Simulation summary

| Formula | System | Functional | Remark | Result |
|---|---|---|---|---|
| Ru(0001)-adsorbed Ru(CH3C(CH)C(CH2)CH3)(CO)3 | - | r2SCAN+rVV10//rev-vdW-DF2 | the same calculation in rev-vdW-DF2 missed its lab check | formation energy (against Ru(s), CH4(g), H2O(g) and H2(g)) 8.58 eV |
| amorphous Ga2O3 containing an F_i defect | fluoride site in the -1 state, F bound to 2 Ga (1.89, 2.07 Å), EF at the CB edge, ref. ½F2 | r²SCAN | a learned potential made the glass; not checked against measurements; one site in one model | formation energy (charge -1) -3.57 eV |
| substitutional Cl at the O site in a-InGaZnO with In:Ga:Zn = 3:1:1 | O site whose first shell was Zn (1.96, 2.06, 2.14 Å) and In (2.08 Å), electron chemical potential at the CBM, atomic chemical potentials set by ½Cl2 and ½O2 | HSE06 (relaxed in HSE06) | a learned potential made the glass; not checked against measurements; one site in one model | formation energy (charge +1) 1.01 eV |
| F_i defect in amorphous In-Zn oxide, cation ratio In:Zn = 1:3 | mean over 4 sites with 1 In + 2 Zn around the defect's anion, Fermi level at the conduction band minimum, against ½F2 | HSE | a learned potential made the glass; not checked against measurements | formation energy (charge -1) -2.84 eV |
| PO adsorbate on Al3Ti(110), Al-terminated | - | RPBE//rev-vdW-DF2 | the same calculation in rev-vdW-DF2 missed its lab check | formation energy (against H2O(g), PH3(g) and H2(g)) -0.36 eV |
| Rh(cyclo[CH2CHCHCHCHCH])(MeCp) adsorbed on Rh(111) | - | RPBE//rev-vdW-DF2 | the same calculation in rev-vdW-DF2 missed its lab check | formation energy (against Rh(s), CH4(g) and H2(g)) 14.57 eV |
| CF2C(O)CC(CF3)O adsorbed on Cu(111) | - | RPBE//rev-vdW-DF2 | the same calculation in rev-vdW-DF2 missed its lab check | formation energy (against H2O(g), CH4(g), HF(g) and H2(g)) 13.61 eV |
| interstitial F in amorphous InGaZnO4 (cooled at 270 K/ps) | at a site where it rests at charge -1 as a fluoride ion, with F bonded to In at 2.09 Å, Zn at 2.14 Å, In at 2.35 Å, Fermi level at the conduction band minimum, against ½F2 | DD-PBE0 | a learned potential made the glass; not checked against measurements; one site in one model | formation energy (charge -1) -3.38 eV |
| CF3C(O)2CHC(CF3)O adsorbate on Ir(111) | - | rev-vdW-DF2 | this method missed its lab check | formation energy (against H2O(g), CH4(g), HF(g) and H2(g)) 9.19 eV |
| PH adsorbed on Si-terminated hexagonal MoSi2(10-11) | - | RPBE//rev-vdW-DF2 | the same calculation in rev-vdW-DF2 missed its lab check | formation energy (against PH3(g) and H2(g)) -0.56 eV |
| CH3C(C)CH2 adsorbate on Ni(111) | - | r2SCAN+rVV10//rev-vdW-DF2 | the same calculation in rev-vdW-DF2 missed its lab check | formation energy (against CH4(g) and H2(g)) 3.88 eV |
| V_O near the SiO2/4H-SiC(11-20) interface | 2.2 Å into the amorphous SiO2 from interface 2, at a site bonded to 2 Si, Fermi level at the VBM of 4H-SiC, against O2 molecules | HISS | one site in one model; not converged with the cell's size; not checked against measurements | formation energy (charge +2) 6.41 eV |
| MoCp adsorbed on Mo(110) precovered with 10.7 O per nm² | simulation cell of 1.12 nm² in the surface plane | rev-vdW-DF2 | this method missed its lab check on clean surfaces; the layer has a lower arrangement that the search missed | formation energy (against Mo(s), CH4(g) and H2(g)) 4.83 eV |
| substitutional F at the O site in a-InGaZnO with In:Ga:Zn = 1:4:1 | O site originally coordinated by three Ga at 1.83, 1.87 and 1.97 Å, Fermi level at the CBM, relative to ½F2 and ½O2 | HSE | a learned potential made the glass; not checked against measurements; one site in one model; the ion has left its site, so it's more like an interstitial near a neutral vacancy | formation energy (charge -1) 0.76 eV |
| Cl interstitial in amorphous In-Ga-Zn-O (In:Ga:Zn = 2:2:1) | at a site where it rests at charge -1 as a chloride ion, with Cl bonded to Ga at 2.49 Å, In at 2.67 Å, In at 2.82 Å, In at 2.83 Å, Fermi level at the conduction band minimum, against ½Cl2 | HISS | a learned potential made the glass; not checked against measurements; one site in one model | formation energy (charge -1) -2.02 eV |
| cyclo[CCCHCHCH] adsorbed on Sc/Si-terminated ScSi(010) (axes c < a < b) | - | rev-vdW-DF2 | this method missed its lab check | formation energy (against CH4(g) and H2(g)) 5.30 eV |
| amorphous indium gallium oxide (1:1 In:Ga) with one O replaced by N | on a fourfold O site with Ga (1.98, 2.04 Å) and In (2.16, 2.54 Å) neighbors in the pristine host, Fermi energy at the conduction band edge, with respect to ½N2 and ½O2 | HSE06 (relaxed in HSE06) | a learned potential made the glass; not checked against measurements, and a related check on crystals missed; one site in one model | formation energy (charge +1) 5.23 eV; formation energy (charge 0) 4.75 eV; formation energy (charge -1) 3.57 eV |
| SiFI adsorbed on Si-terminated ZrSi2(021) (axes c < a < b) | - | RPBE//rev-vdW-DF2 | the same calculation in rev-vdW-DF2 missed its lab check | formation energy (against HF(g), SiH4(g), HI(g) and H2(g)) -2.15 eV |
| Ti(CH3CH(CH3)O)3 adsorbed on Si/Ti-terminated Ti5Si3(0001) | - | RPBE//rev-vdW-DF2 | the same calculation in rev-vdW-DF2 missed its lab check; the program warned about an electronic state | formation energy (against Ti(s), CH4(g), H2O(g) and H2(g)) 3.64 eV |
| CH3NCH adsorbed on RhSi(011) (MnP type, b < a < c setting) with Si termination | - | optB88-vdW//rev-vdW-DF2 | the same calculation in rev-vdW-DF2 missed its lab check | formation energy (against CH4(g), NH3(g) and H2(g)) 1.84 eV |
| Al(N(CH3)2)Cl adsorbed on Al-terminated θ-CuAl2(001) | - | RPBE//rev-vdW-DF2 | the same calculation in rev-vdW-DF2 missed its lab check | formation energy (against Al(s), CH4(g), NH3(g), HCl(g) and H2(g)) 0.10 eV |
| an O vacancy holding one H in amorphous In-Ga-Zn oxide (In:Ga:Zn = 1:2:1) | mean over sites, Fermi level at the conduction band minimum, against ½O2 and ½H2 | HSE | a learned potential made the glass; not checked against measurements | formation energy (charge +1) 3.25 eV |
| self-trapped holes (a peroxide at charge +2) in amorphous Ga-Zn oxide (Ga:Zn = 1:1) | on atoms within a few Å of an O site at the top of the valence band, originally bonded to Zn at 1.90 Å, Zn at 1.91 Å, Zn at 1.93 Å, Fermi level at the conduction band minimum, against the perfect film | HSE06 (relaxed in HSE06) | a learned potential made the glass; not checked against measurements, and a related check on crystals missed; one site in one model | formation energy (charge +2) 4.44 eV; formation energy (charge +1) 2.44 eV |
| CN adsorbed on Ru/Si-terminated CsCl-type RuSi(110) | - | rev-vdW-DF2 | this method missed its lab check | formation energy (against CH4(g), NH3(g) and H2(g)) 2.62 eV |